Computed values

## RbHgGaF$_6$ (P312)
DFT-PBEsol results
bulk modulus B: 30 GPa

## NiRhCu8 (P2/m)
DFT-PBEsol results
bulk modulus B: 186 GPa

## W3Mo3Pt2 (P-4m2)
PET-OMat-S (machine-learned potential) results
bulk modulus B: 261 GPa

## CdSiTeO$_6$ (P312)
BEEF-vdW results
bulk modulus B: 123 GPa

## Na$_2$ThBrCl$_5$ (Cm)
PET-OMat-S+D3(BJ) (machine-learned potential) results
bulk modulus B: 12 GPa

## KNa$_2$AuSe$_2$ (Pnnm)
DFT-HSE06 results
bulk modulus B: 20 GPa

## Fr$_2$AgCl$_5$ (P4/mmm)
DFT-r2SCAN results
bulk modulus B: 12 GPa

## ordered SiTe$_{1.5}$S$_{0.5}$ (C2)
DFT-PBEsol results
bulk modulus B: 18 GPa

## SnPb$_3$Ge$_4$ (P3m1)
DFT-HSE06 results
bulk modulus B: 44 GPa

## InMnSn (P4/nmm)
DFT-PBEsol results
bulk modulus B: 63 GPa

## ScTiP$_2$ (I4$_1$/amd)
DFT-PBEsol results
bulk modulus B: 124 GPa

## Na$_2$LiRhH$_6$ (Fm$\bar{3}$m)
PET-OMAD-S (machine-learned potential) results
bulk modulus B: 41 GPa

## ZnHg$_5$S$_2$Te$_4$ (P3m1)
MACE-MPA-0 (machine-learned potential) results
bulk modulus B: 38 GPa

## ordered AlP$_{0.6}$As$_{0.4}$ (C2)
DFT-PBEsol results
bulk modulus B: 81 GPa

## W$_2$Ni$_6$MgZn$_3$ (I4mm)
DFT-PBEsol results
bulk modulus B: 180 GPa

## BeHg$_3$S$_2$Se$_2$ (Fmm2)
DFT-PBEsol results
bulk modulus B: 62 GPa